Calculated properties

Ag8Sb [I4/mmm], (110) surface, 12.3 Å film / WC / work function 4.12 eV
Zr<sub>2</sub>VMnGe<sub>2</sub> [P-4m2], (001)-oriented surface, 7.1 Å thin film / r2SCAN (remark: doubtful) / work function 3.18 eV
TiIrP [P-62m], (10-10)-oriented surface, 5.4 Å thin film / PBEsol / work function 4.25 eV
RuPS [P2<sub>1</sub>/c], (100)-oriented surface, 5.3 Å thin film / PBEsol / work function 4.93 eV
Ca<sub>2</sub>AgCu<sub>2</sub> [C2/c], (010)-oriented surface, 11.1 Å thin film / HSE06 / work function 3.09 eV
Ag<sub>2</sub>Al [P4/nmm], (100)-oriented surface, 5.7 Å thin film / MS-PBEl / work function 4.33 eV
Cr<sub>3</sub>Pd<sub>2</sub> [I4/mmm], (110)-oriented surface, 7.8 Å thin film / PBEsol (remark: doubtful: the cells may be in different spin or electronic states, so their differences needn't come from the stated change) / work function 4.90 eV
titanium monoaluminide (TiAl) [I4<sub>1</sub>/amd], (001)-oriented surface, 8.7 Å thin film / MS-B86bl / work function 3.96 eV
IrPd<sub>2</sub>Sn<sub>4</sub>, (10-11)-oriented slab, roughly 11 angstroms thick, using the ordered phase's crystallographic axes, outermost tin atoms replaced by germanium / PBEsol / work function 4.60 eV
Ta<sub>5</sub>Cu [C2/m], (110)-oriented surface, 9.6 Å thin film / PBEsol / work function 3.88 eV
Mg<sub>5</sub>La<sub>4</sub>Y [P4/mmm], (110)-oriented surface, 11.0 Å thin film / HSE06 / work function 3.15 eV
Zr<sub>2</sub>Co<sub>2</sub>Sn [Cmmm], (110)-oriented surface, 11.2 Å thin film / HSE06 / work function 3.60 eV
Hf5Se6Te4, Bi substituting for Te (site 3 of 4) in a sheet, 1 in 8 / BEEF-vdW (remark: doubtful) / work function 5.27 eV
PdNiAu<sub>6</sub> [I4/mmm], (100)-oriented surface, 10.1 Å thin film / r2SCAN / work function 5.20 eV
Fe<sub>2</sub>Ir [C2/m], (001)-oriented surface, 11.7 Å thin film / PBEsol / work function 5.12 eV
Sr4CaZn [P4/mmm], (110) surface, 11.1 Å film / r2SCAN / work function 2.65 eV
Ta8W [I4/mmm], (100) surface, 4.9 Å film / HSE06 / work function 3.72 eV
Ta<sub>2</sub>Mo [I4/mmm], (110)-oriented surface, 9.1 Å thin film / r2SCAN / work function 4.72 eV
LaRhAl2, (001) film, about 11 Å thick (on the ordered crystal's own axes) / mTASK / work function 3.71 eV
Sn<sub>2</sub>HgBi<sub>2</sub> [P-1], (100)-oriented surface, 4.4 Å thin film / SCAN+rVV10 (remark: doubtful) / work function 4.29 eV
ScZrGe<sub>4</sub> [Amm2], (010)-oriented surface, 3.8 Å thin film / PBEsol (remark: doubtful) / work function 4.50 eV
oP10-chromium tetraboride, (001)-oriented surface, 4.2 Å thin film / HSE06 (remark: doubtful) / work function 4.89 eV
LaNiRuGe<sub>2</sub> [I-4m2], (100)-oriented surface, 8.1 Å thin film / PBEsol (remark: doubtful: the cells may differ in a second way, such as a distortion that only some of them made, so their differences needn't come from the stated change) / work function 4.09 eV
TaRuFeAl [F-43m], (110)-oriented surface, 12.7 Å thin film / PBEsol / work function 4.67 eV